At the time-dependent LDA level, Ba4BiS5 in I4/m shows a main peak of electron energy loss by TDDFT of 24.1 eV.
At the time-dependent LDA level, ScMo7 in Im-3m shows a main peak of electron energy loss by TDDFT of 24.2 eV.
According to time-dependent LDA, Li3AlCl6 in R3 has a main peak of electron energy loss by TDDFT of 19.2 eV.
According to time-dependent r²SCAN, UBe16C9 in R-3m has a main peak of electron energy loss by TDDFT of 22.6 eV.
At the time-dependent LDA level, RbK3S6 in Cm shows a main peak of electron energy loss by TDDFT of 20.7 eV.
At the time-dependent LDA level, Ba2MgCl6 in Fm-3m shows a main peak of electron energy loss by TDDFT of 23.8 eV.
At the time-dependent r²SCAN level, Gd2H4S in R-3m shows a main peak of electron energy loss by TDDFT of 18.0 eV.
At the time-dependent LDA level, KSCl6 in R-3m shows a main peak of electron energy loss by TDDFT of 23.4 eV.
At the time-dependent r²SCAN level, NbIrSi in Pnma shows a main peak of electron energy loss by TDDFT of 23.2 eV.
At the time-dependent LDA level, BaSiH6 in R-3m shows a main peak of electron energy loss by TDDFT of 21.1 eV.
According to time-dependent r²SCAN, Mo9Al2Si in P42/mmc has a main peak of electron energy loss by TDDFT of 22.9 eV.
At the time-dependent LDA level, RbSi2P3 in P-4m2 shows a main peak of electron energy loss by TDDFT of 18.4 eV.
At the time-dependent LDA level, IrPt2B3 in C2/m shows a main peak of electron energy loss by TDDFT of 29.9 eV.
At the time-dependent LDA level, TlNp2S6 in Immm shows a main peak of electron energy loss by TDDFT of 18.7 eV.
According to time-dependent r²SCAN, Ir2PtBe in P4mm has a main peak of electron energy loss by TDDFT of 30.8 eV.
At the time-dependent LDA level, RbMgCl3 in P63/mmc shows a main peak of electron energy loss by TDDFT of 21.9 eV.
At the time-dependent LDA level, α-MoB2 in P6/mmm shows a main peak of electron energy loss by TDDFT of 26.4 eV.
According to time-dependent LDA, LaIr2Si2 in P4/nmm has a main peak of electron energy loss by TDDFT of 26.5 eV.
According to time-dependent LDA, potassium hexachlorotungstate(IV) in I4/mmm has a main peak of electron energy loss by TDDFT of 23.2 eV.
At the time-dependent LDA level, Os2Rh in Cmcm shows a main peak of electron energy loss by TDDFT of 31.7 eV.
According to time-dependent LDA, MoBe4C3 in R-3m has a main peak of electron energy loss by TDDFT of 24.6 eV.
At the time-dependent r²SCAN level, LiCaMg in Cmcm shows a main peak of electron energy loss by TDDFT of 9.5 eV.
According to time-dependent r²SCAN, ZrTi3C4 in Pm-3m has a main peak of electron energy loss by TDDFT of 23.0 eV.
According to time-dependent LDA, Tc4Rh3B2C2 in Fmmm has a main peak of electron energy loss by TDDFT of 28.7 eV.